DFT results

rSCAN gives ordered NaTa$_{0.5}$Nb$_{0.5}$O$_3$ [Pmm2] (1/1 superlattice) a m$_e$* of 0.47 mₑ.

DFT-LDA gives ordered KCl$_{0.5}$I$_{0.25}$Br$_{0.25}$ [P2/m] (1/1 superlattice) a m$_e$* of 0.37 mₑ.